Within LAK on r2SCAN geometries, an In atom (bonded to 6 O at 2.14 to 2.32 Å) in In$_{2}$O$_{3}$ with an amorphous structure (defect-free, quenched sample 5) (remark: such values missed their lab check, which had only other elements; a learned potential made the glass) is found to have an indium-115 quadrupolar coupling C_Q of 72 MHz.
O vacancy with added S near the amorphous HfO$_{2}$/amorphous SiO$_{2}$ interface (1.2 Å into the amorphous HfO2 from interface 1) was studied in TASK (remark: one site in one model; a metastable level in HSE06; the defect moves or rebonds away from this site; includes a wider rearrangement of the stack; an unsure charge correction; the same calculation in HSE06 missed its lab check), where its thermodynamic transition level ε(+5/+4) relative to the valence band maximum of amorphous HfO$_{2}$ equals 0.73 eV, its thermodynamic transition level ε(+2/+1) relative to the valence band maximum of amorphous HfO$_{2}$ equals 1.90 eV and its thermodynamic transition level ε(+1/0) relative to the valence band maximum of amorphous HfO$_{2}$ equals 0.51 eV.
Within TASK, a Si vacancy near the interface of SiO2 on relaxed Si0.25Ge0.75(001) (1.0 Å into the Si0.25Ge0.75 from interface 1, at a site bonded to 1 Ge + 1 O + 2 Si) (remark: one site in one model; one charge is only metastable; a nearby site is lower; a lower state of another sort isn't counted; includes a wider rearrangement of the stack; its rebonding leaves an atom further out short of a bond; the same calculation in HSE06 missed its lab check) is found to have a (+1/0) charge transition level above the VBM of Si$_{0.25}$Ge$_{0.75}$ of -0.53 eV.
The Ni$_{\mathrm{Si}}$ defect in 3C-SiC (3C polytype, charge 0, spin 1, about Cs symmetry, nucleus: Ni with 4 C at 1.95 to 1.96 Å, part of the defect and with the most spin) was studied in HSE06 (remark: not checked against measurements), where its NQCC of ⁶¹Ni equals 41.8 MHz and its asymmetry parameter of the electric-field-gradient (EFG) tensor equals 0.12.